First-principles data

| Crystal | Symmetry | System | Method | Remark | Result |
|---|---|---|---|---|---|
| gallium aluminum phosphide Ga2Al3P5 | C2 | (100)-oriented surface, t_film = 17.3 Å | r²SCAN | - | valence band maximum below the vacuum level 5.36 eV |
| hafnium tin platinum selenide HfSn2PtSe8 | - | Sb substitutional on Sn (Sb_Sn) (site 2 of 2) in a sheet, 1/6 substitution | PBEsol | - | work function Φ 5.30 eV |
| AlGeO5Y | Pbam | Mg substitutional on Al (Mg_Al), 1/4 substitution | PBEsol+SOC | - | M_tot per cell 1 μ_B; maximum local spin moment 0.337 μ_B; largest single-atom μ_orb (magnitude) 0.004 μ_B |
| NbTaSi3C5 | P3m1 | N substituting for C (site 3 of 5), 20% N | r²SCAN | - | electronic DOS in a window of about ±0.4 eV centered on the Fermi energy 0.284 states/eV per atom |
| magnesium yttrium hafnium oxide MgY2HfO6 | R3 | neutral Y vacancy (V_Y) (site 2 of 2), supercell size: 40 atoms, reference: pure elements | HSE06 | doubtful: it includes the strain energy of another functional's geometry | defect formation enthalpy ΔH_f 13.52 eV |
| AlAs2B | P1 | neutral H at an interstitial site (H_i), 24-atom simulation cell | r2SCAN+D4 | - | computed largest eigenvalue gap in the neighborhood of the Fermi level 0.853 eV; computed energy separation between the highest filled and lowest empty states 0.000 eV |
| Y-Pd-Ga compound Y2PdGa7 | P4mm | neutral Y vacancy (V_Y) (next to 16 Ga), supercell size: 30 atoms, reference: pure elements | r2SCAN+D3(BJ)-ATM | doubtful: it includes the strain energy of another functional's geometry | defect formation enthalpy ΔH_f 2.89 eV |
| Fe-Pt compound Fe4Pt5 | I4/mmm | - | PBEsol+DMFT | - | largest long-lived d-shell local moment in the paramagnetic state 2.723 μ_B; largest instantaneous d-shell moment m_inst 2.909 μ_B |
| AuCu4Sn | F-43m | In substituting for Sn, 1 in 4 | r2SCAN+SOC | doubtful | energy of substitution -0.44 eV |
| Ca2LiNTe | P4/mmm | neutral Li vacancy (V_Li), 30-atom simulation cell | r²SCAN | - | average displacement of first-nearest-neighbor atoms away from the defect site 0.272 Å; maximum host-atom displacement Δr_max 0.272 Å |
| Ba2Sr2Ca3 | P-1 | - | PBEsol | - | Debye temperature (elastic) 141.1 K |
| Rh-Pt-Pd compound RhPt3Pd3 | R-3 | (0001)-oriented surface, t_film = 9.0 Å | BEEF-vdW | - | work function Φ 5.60 eV |
| orthorhombic SnTi3 | - | - | HSEsol | - | electronic DOS in a window of about ±0.2 eV centered on the Fermi energy 0.648 states/eV per atom |
| Sn6Se3S2 | C2/m | - | r2SCAN-L | doubtful: it includes the strain energy of another functional's geometry | ΔE_mix vs. C2/m Sn6S5 and C2/m Sn6Se5 -5.295 meV per atom |
| Sc-Ag-In compound Sc3AgIn2 | P4/mmm | (110)-oriented surface, t_film = 7.1 Å | PBEsol | - | work function Φ 3.88 eV |
| Ba-Sr-Ga-Al compound BaSr2Ga2Al3 | P63/mmc | Hg substitutional on Ga (Hg_Ga), 1/8 substitution | PBEsol | doubtful | energy of substitution -0.05 eV |
| zirconium arsenide Zr7As4 | P-1 | Bi substitutional on As (Bi_As) (site 4 of 4), 1/16 substitution | LDA | - | electronic DOS in a window of about ±0.4 eV centered on the Fermi energy 0.716 states/eV per atom |
| manganese tin selenide MnSnSe4 | P-1 | - | rev-vdW-DF2 | - | electronic DOS in a window of about ±0.4 eV centered on the Fermi energy 0.399 states/eV per atom; degree of spin polarisation around E_F -0.82 %; maximum local spin moment 2.969 μ_B |
| TiCu8 | I4/mmm | - | PBEsol+DMFT | - | largest long-lived d-shell local moment in the paramagnetic state 0.406 μ_B; largest instantaneous d-shell moment m_inst 1.694 μ_B; quasiparticle mass enhancement 1.166 |
| Pt-Ti-Ni-Al compound Pt3TiNi2Al9 | R3 | - | SevenNet-l3i5 (machine-learned potential) | - | Voigt–Reuss–Hill shear modulus 37.57 GPa; E_VRH 102.2 GPa; highest zone-center phonon frequency of the computed cell 372.6 cm⁻¹; ΔE_mix vs. P3m1 PtNiAl3 and P3m1 PtTiAl3 24.82 meV per atom; Poisson's ratio (Voigt–Reuss–Hill average) 0.361; polycrystalline P-wave velocity 4.977 km/s |
| palladium gold antimonide Pd6AuSb2 | C2/m | - | HSE06 | - | electronic DOS in a window of about ±0.2 eV centered on the Fermi energy 0.315 states/eV per atom |
| titanium nitride Ti3N | P6322 | neutral Ti interstitial (Ti_i), N-rich case, periodic cell with 24 atoms | HSE06 | doubtful: it includes the strain energy of another functional's geometry | defect formation enthalpy ΔH_f 5.47 eV |
| copper iridium sulfide CuIrS2 | - | slab cut parallel to the (11-20) plane, roughly 14 angstroms thick, using the ordered phase's crystallographic axes, outermost iridium atoms replaced by ruthenium | HSE12 | - | computed band gap E_g 0.00 eV |
| La2IrRhB2N2 | P-4m2 | (001) surface, 22.5 Å film | optB88-vdW | - | work function Φ 2.36 eV |
| potassium thallium vanadium selenide K2TlVSe4 | I-42m | (001)-oriented surface, t_film = 7.6 Å | HSE06 | - | surface energy γ 0.13 J/m2 |
| copper cadmium oxide Cu2CdO4 | I41/a | N substitutional on O (N_O), 1/16 substitution | HSE06 | - | computed largest eigenvalue gap in the neighborhood of the Fermi level 1.795 eV; computed energy separation between the highest filled and lowest empty states 1.795 eV; M_tot per cell 1 μ_B; maximum local spin moment 0.757 μ_B |
| Ag-Cu compound Ag3Cu4 | I4/mmm | Pt substitutional on Ag (Pt_Ag) (12-fold site), 1/15 substitution | HSE06 | - | electronic DOS in a window of about ±0.4 eV centered on the Fermi energy 0.231 states/eV per atom |
| Sb4SiTe7 | P-3m1 | Bi substitutional on Te (Bi_Te) (site 4 of 4), 1/28 substitution | LDA | - | computed largest eigenvalue gap in the neighborhood of the Fermi level 0.254 eV; computed energy separation between the highest filled and lowest empty states 0.000 eV |
| Sc-Pd-Au-Ga compound Sc4Pd2AuGa | R-3m | (10-10)-oriented surface, t_film = 4.0 Å | PBEsol | - | electronic DOS in a window of about ±0.2 eV centered on the Fermi energy 1.022 states/eV per atom |
| As3SSc4 | Cmmm | - | r²SCAN | - | electronic DOS in a window of about ±0.4 eV centered on the Fermi energy 0.260 states/eV per atom |
| Pd-Au-In-Bi compound Pd5AuInBi | Immm | - | PBEsol | - | ΔE_mix vs. I4/mmm Pd5AuIn2 and I4/mmm Pd5AuBi2 -15.96 meV per atom |
| GdVO4 | I41/amd | Lu substituting for Gd, 1 in 6 | r²SCAN | - | energy of substitution 0.11 eV |